Simulation summary

We ran RPBE//rev-vdW-DF2 on the dissociation of adsorbed HCOOH into adsorbed HCOO and H on the Ir(211) surface precovered with 1.6 MeCp ligands per nm² (1.82 nm² cell) (remark: the clean surface's cell may differ in width) and found that its change in transition-state energy from the clean surface, with both energies relative to the gas is 0.12 eV.